DFT results

PBEsol run on Cu5Au4Zn3 (P321) (remark: doubtful: it includes the strain energy of another functional's geometry) finished: enthalpy of mixing ΔH_mix from the P6̄m2 end members Cu₃Zn and Au₃Zn = -5.379 meV per atom
LDA run on willemite-II trisilicon tetranitride, Ga_{Si} defect, with 16.7% gallium finished: calculated largest eigenvalue gap in the neighborhood of the Fermi level = 3.767 eV, calculated occupied-unoccupied gap = 0.000 eV [measured: undoped Si3N4 (amorphous): band gap = 5.0 eV (298 K)]